Within r2SCAN molecular dynamics, the Sb primary knock-on atom (PKA) in antimony(III) telluride (tetradymite, 6 Te neighbours, 140 atoms, 0 K, r2SCAN+rVV10 lattice, kick direction [-0.84 1 -0.16 -0.28], 14° off the nearest bond, impact parameter 0.8 Å at the Te atom 3.1 Å downstream, one simulation after a 10.9 eV kick) is found to have a distance of the struck atom from its site (at 80.01 fs) of 1.57 Å, a distance of the struck atom from its site (at 119.51 fs) of 1.60 Å, a distance of the struck atom from its site (at 174.31 fs) of 1.44 Å, a distance of the struck atom from its site (at 255.75 fs) of 0.82 Å, a distance of the struck atom from its site (at 383.25 fs) of 0.20 Å and a distance of the struck atom from its site (at 578.25 fs) of 0.69 Å.
interstitial O near the interface of SiO2 on the polar faces of 4H-SiC (4.9 Å into the 4H-SiC from interface 2, the C face, (000-1), of 4H-SiC against SiO2, bonded to 1 C + 2 Si at charge +2, bonded to 3 Si at charge -2) was studied in HISS (remark: one site in one model; the same calculation in HSE06 missed its lab check), where its transition level above valence band of 4H-SiC (+1/0) equals 0.56 eV and its transition level above valence band of 4H-SiC (0/-2) equals 3.19 eV.
an AbbA BcA HfSSe/GaSe bilayer, HfSSe on top with its S plane facing GaSe, then Hf, then Se (sites labeled bottom to top, uppercase for anions and lowercase for cations, strained to the same lattice parameter) was studied in rev-vdW-DF2 (remark: not checked against measurements; sensitive to the choice of valence shells), where its interlayer spacing between the facing atomic planes equals 3.107 Å.
Within transition-state theory on r2SCAN+rVV10, the reaction Si-H + CH3OH → Si-OCH3 + H2 of one molecule with one Si-H bond in a-Si:H with 10 at.% H (H$_{12}$Si$_{108}$ model) (single Si–H bond (1.5 Å) chosen for a low TS energy, attacked Si with neighbours H at 1.50, Si at 2.35, Si at 2.45, Si at 2.49 Å, leaving H with 1 Si neighbours) (remark: not checked against measurements; a learned potential made the glass; other bonds change too; may be several orders of magnitude too high; no tunnelling or back reaction) is found to have a log10 of the rate constant in s⁻¹ (once the molecule is beside the bond, 25 °C) of -15.7.
the TS1 structure for attack of HCl on In(OH)$_{2}$(H$_{2}$O)-NH$_{2}$ (a molecular model of InN) leading to In–N cleavage in water (3 further explicit waters, etchant at 1 mol/L, its parts already together, a path on which the metal first binds the new group; at this point: In-Cl forms) was studied in B3LYP-D4/C-PCM, where its magnitude of the imaginary frequency equals 46 cm-1, its In-Cl distance (forming bond) equals 2.946 Å and its angle between the forming bond and the bond to the leaving group equals 144 degrees.
Within r2SCAN on HSE06 geometries, C on O's site next to F on O's site in bixbyite In2O3 (Ia-3) (charge 0, spin 1/2, about C1 symmetry, nucleus: C with 4 In at 2.11 to 2.33 Å, part of the defect and with the most spin) (remark: this charge is never the stable one) is found to have a net spin on the atom (in its Voronoi cell) of 0.673 electrons.
A pair made of C replacing O and Zr replacing Al (CO–ZrAl) in corundum (aluminum oxide) (charge 0, spin 1/2, about C1 symmetry, nucleus: Al with 6 O at 1.85 to 1.98 Å, 4.56 Å from the atom with the most spin) was studied in r2SCAN on HSE06 geometries, where its quadrupole coupling eQVzz/h of ²⁷Al equals 2.05 MHz and its net spin on the atom (in its Voronoi cell) equals 0.003 electrons.
Within r2SCAN ΔSCF on r2SCAN+rVV10 geometries, a Si atom (bonded to 4 W of the surface) of reacted SiH2 (split into Si (on W) and 2 × H (on W)) on clean W(110) surface (surface coverage 0.88 nm⁻²) (remark: its lab check passed, but had no case like this; other products may be lower) is found to have a core-level Si 2p3/2 binding energy (from the Fermi level, calibrated to one measured line) of 98.11 eV.
Zr replacing Ru (ZrRu) in Al3 Ru2 (#139) was studied in optB86b-vdW on r2SCAN geometries (remark: not checked against measurements), where its solution energy (against bulk Zr and bulk Ru) equals 1.43 eV.
Within r²SCAN, In solute at the Σ5(310)[001] STGB in fcc Rh (substitutional at the most open Rh site, one solute per 0.91 nm²) (remark: this method missed its lab check) is found to have a segregation energy from a substitutional site in bulk Rh (negative if bound) of -0.69 eV.
A free-standing 1.12 nm thick (110) film of HfN (Fm-3m) (7 atomic layers, 300 K, current along [001]) was studied in PBEsol on rescaled r2SCAN geometries (remark: not checked against measurements), where its ballistic conductance per width equals 11.8 G₀/nm, its ballistic conductance per cross-sectional area equals 0.822 ×10¹⁵ S/m², its ratio to the bulk's ballistic conductance per area equals 0.762, its ratio to the bulk's conductivity (at the same constant relaxation time) equals 0.522 and its share of the ballistic conductance in the majority spin channel equals 52 %.
The reaction Bi(CH3)3(g) → Bi(CH3)2* + CH3* (dissociative adsorption; Bi(CH3)2 goes to the In atom and CH3 to the P atom) at the two atoms of one dimer (bare In and bare P) on clean InP (001) 2×4 mixed-dimer structure (in-plane supercell area of 2.77 nm²) was studied in rev-vdW-DF2//r2SCAN+rVV10 (remark: not checked against measurements), where its adsorption energy before reaction (negative if bound) equals -0.53 eV and its reaction energy (from the separated reactants to the product) equals -1.25 eV.
the reaction Ru(tmm)(CO)3(g) + Al(C2H5)3(g) → RuAl(s) + 5/2 CH3CCH(g) + 5/4 C2H4(g) + 3 CO(g) + 3 H2(g) (tmm: trimethylenemethane) was studied in RPBE//rev-vdW-DF2 (remark: this method missed its lab check, putting depositions too far uphill), where its electronic reaction energy equals 6.58 eV, its reaction free energy with each gas at 1 bar (200 °C) equals 0.47 eV, its reaction free energy with each gas at 1 bar (300 °C) equals -0.61 eV and its reaction free energy with each gas at 1 bar (400 °C) equals -1.68 eV.
Within r²SCAN, 3C-SiC (F-43m) containing 3.0×10²¹ cm⁻³ of substitutional Tl_C (6.25% of the C sublattice) (periodic dopants in the neutral charge state, lattice vectors of the r2SCAN-relaxed undoped host, spin-orbit effects omitted) (remark: not checked against measurements; the valence band edge is ill-defined) is found to have a theoretical mean energy of the minority-spin Tl p level in the gap (above the valence band edge) of 1.51 eV, a theoretical bottom of the minority-spin Tl p level in the gap (above the valence band edge) of 0.99 eV, a theoretical top of the minority-spin Tl p level in the gap (above the valence band edge) of 1.99 eV, a filling of the minority-spin Tl p level in the gap of 78 % and a share on Tl of the minority-spin Tl p level in the gap of 30 %.
Within BEEF-vdW on rev-vdW-DF2 geometries, an ordered monolayer of the sulfonic acid C18H38O3S (R-SO3H → RSO3* + H*, R = octadecyl, H* on a surface anion) on pristine (010) surface of β-Ga$_{2}$O$_{3}$ (packing density 2.91 molecules/nm², 2 per supercell) (remark: this kind of calculation missed its lab check; such changes were mostly too negative) is found to have a change in work function on coating (the step in the vacuum level, with no band bending) of -0.40 eV.
Within r2SCAN with HSE06 band edges, Au replacing Mg (AuMg) in magnesium aluminate spinel (remark: this method missed its lab check) is found to have a highest stable charge of 2 e and a lowest stable charge of -1 e.
an extra P atom in amorphous W64B20N16 (relaxed from the largest voids, mean over sites) was studied in PBEsol on r2SCAN geometries (remark: the same calculation in r2SCAN missed its lab check; a learned potential made the glass; other atoms move most in some hops; single hops understate the barrier to diffusion), where its barrier of the easiest single hop equals 1.81 eV and its solution energy at the easiest hop's saddle (against bulk P) equals 1.40 eV.
an Ge atom dissolved interstitially in amorphous W$_{36}$Si$_{14}$N$_{50}$ (largest-void insertion with ionic relaxation, mean of the per-site values) was studied in RPBE on r2SCAN geometries (remark: not checked against measurements; a learned potential made the glass; the glass settled further at some sites), where its solution energy (against bulk Ge) equals 0.80 eV.
an isolated Al adatom on Co(0001) under 1.5% biaxial tensile strain was studied in r2SCAN+rVV10 (remark: this method missed its lab check on metal adatoms), where its adsorption energy from the free atom (negative if bound) equals -3.924 eV.
Within r²SCAN, an O atom (bonded to 1 In, 1 Ga and 1 Zn; 3.14 Å from the defect) at an O vacancy holding one H (charge +1; as H on metal; the missing O was bonded to 2 In and 1 Ga; nearest metals Ga at 1.7 Å, In at 2.2 Å, In at 2.3 Å, Ga at 3.0 Å and Zn at 3.1 Å) in low-density a-InGaZnO$_{4}$ (ρ = 4.75 g/cm³) (remark: such values missed their lab check; a learned potential made the glass) is found to have a quadrupole coupling C_Q of ¹⁷O of -3.73 MHz and a field-gradient asymmetry η of 0.42.
Within r²SCAN, Li-for-Ta substitution in amorphous Ta$_{50}$N$_{32}$O$_{18}$ (site-averaged) (remark: not checked against measurements; a learned potential made the glass) is found to have a substitution energy (against bulk Li and bulk Ta) of -0.39 eV.
Within HSE06, an interstitial Ar atom (Ar$_{i}$) in silicon carbodiimide nitride (#41) (μ$_{i}$ = μ$_{i}$(pure element) for every species) (remark: a lower state may be missing; not checked against measurements) is found to have a formation energy with Fermi level in mid gap of 1.34 eV, a most stable charge with Fermi level in mid gap of 0.00 e, a formation energy with Fermi level at valence band top (charge 0) of 1.34 eV, a formation energy with Fermi level at valence band top (charge -2) of 10.72 eV and a formation energy with Fermi level at valence band top (charge -4) of 21.71 eV.
the reaction of TaI$_{5}$ with Si$_{2}$Cl$_{6}$ to form Ta(SiCl$_{3}$)I$_{4}$ and SiCl$_{3}$I in the gas phase was studied in r2SCAN-D4//ωB97X-D3(BJ) (remark: not checked against measurements), where its activation enthalpy at 298 K (from separated reactants, singlet path) equals 191.3 kJ/mol.
Within LDA on r2SCAN+rVV10 geometries, a short-circuited Mo(110)/Hf$_{0.5}$Zr$_{0.5}$O$_{2}$(001)/Mo(110) capacitor with a polar Pca2_1 film (8-cation-layer film, cation-ordered, strained bcc Mo electrodes matching the film, abrupt single domain, cubic fluorite taken as zero polarization, W in place of Mo in the top electrode's first plane) (remark: not checked against measurements) is found to have a difference between the polarities in the two interfaces' mean electron barrier (polarized up minus down) of 0.21 eV and an energy difference between the polarities (polarized up minus down) of -0.18 J/m².
Within r2SCAN+rVV10, the etch step ClF3(g) → ClF2 (on 2 Mg and 1 O) + F (on 2 Mg) (ClF3 breaking its Cl-F bond) on unpassivated MgO(100) surface (simulation cell of 1.41 nm²) is found to have a highest occupied level of the slab (before the step, relative to vacuum) of -5.47 eV and a lowest unoccupied level of the slab (before the step, relative to vacuum) of -1.40 eV.
Within optB88-vdW//rev-vdW-DF2, (CH$_{3}$)$_{3}$CNH$_{2}$ adsorbed on the Mo(110) surface precovered with 3.6 × 10^14 N(CH$_{3}$)$_{2}$/cm² (in-plane cell area 1.12 nm²) (remark: the same calculation in rev-vdW-DF2 missed its lab check on clean surfaces; the layer rearranges into a higher form than its reference, and a lower one may exist) is found to have an adsorption energy (negative if bound) of -0.34 eV and a change in adsorption energy from the clean surface (positive if weaker) of 1.06 eV.
Within HSE06 on r2SCAN geometries, an O atom (bonded to 1 Ga and 2 Zn; 3.97 Å from the defect) at interstitial H (charge -1; as a hydroxyl; nearest metals Zn at 2.4 Å, Zn at 2.5 Å, Zn at 2.5 Å, Ga at 2.5 Å and Zn at 2.9 Å) in amorphous In-Ga-Zn oxide (In:Ga:Zn = 1:1:2) (remark: such values missed their lab check; a learned potential made the glass; it may ionize in a larger cell; metals trap two of the electrons, and in HSE06 such forms are almost never as stable as charge +1; the sign means little, as η is near 1) is found to have a quadrupole coupling C_Q of ¹⁷O of 3.46 MHz.
an O vacancy near the interface of Hf$_{0.5}$Zr$_{0.5}$O$_{2}$/SiO$_{2}$ on the (001) surface of Si (Hf-coordinated site (CN = 3) in a-Hf$_{0.5}$Zr$_{0.5}$O$_{2}$, d = 1.7 Å from interface 2, the first SiO$_{2}$/Hf$_{0.5}$Zr$_{0.5}$O$_{2}$ junction) was studied in HSE06 (remark: one site in one model; a metastable level; this method missed its lab check), where its vertical level above valence band of Si (charge +1 to 0) equals 1.50 eV, its relaxation energy after the vertical transition (charge +1 to 0) equals 0.86 eV and its mass-weighted displacement ΔQ between the charge states (+1/0) equals 4.0 amu^½ Å.
The ligand transfer F* + Ga(NMe2)3 → NMe2* + GaF(NMe2)2, which hands NMe2 to a top In atom (originally bonded to 6 F) on InF$_{3}$(01-12) surface (surface area of 1.17 nm² per cell) was studied in HSE06-D3(BJ)//r2SCAN+rVV10 (remark: r2SCAN+rVV10 missed its lab check on barriers; a higher saddle may lie on the way; a lower path may exist; its electronic state is in doubt; the saddle may be that of another motion), where its reverse barrier (from an intermediate) equals 0.94 eV.
the P-for-Mo substitution at the coincidence interface of Si-terminated 3C-SiC(111) on tetragonal MoSi$_{2}$(110) (solute replacing Mo, d = 1.1 Å from the interface plane, solute density 1/0.71 nm⁻², coincidence cell 4:9, twist 0.1°, ε(SiC) = -2%, -2.3%) was studied in r²SCAN (remark: not checked against measurements; an idealized interface, with no sites tried inside the SiC), where its segregation energy from a substitutional site in bulk MoSi2 (negative if bound) equals -2.83 eV.
Within HSE06 on r2SCAN+rVV10 geometries, zinc blende GaN with Sr on 25% of the cation sites and Ge on 25% of the cation sites (stress-free, one quasi-random Ga24Sr12Ge12N48 cell) (remark: this method missed its lab check) is found to have a theoretical band gap (counting any defect levels) of 1.1 eV.
Ir(hfac)(CO)$_{2}$* → Ir(hfac)(CO)* + CO* on Ir(111) + 23.0 B/nm² (1.61 nm² cell, hfac: hexafluoroacetylacetonate) was studied in optB88-vdW//rev-vdW-DF2 (remark: the same calculation in rev-vdW-DF2 missed its lab check on clean surfaces' barriers; the surface itself rearranges; the layer rearranges into a higher form than its reference, and a lower one may exist; the layer has a lower arrangement that the search missed; the search may have missed a lower arrangement of the layer), where its activation barrier from the adsorbed reactant equals 0.79 eV.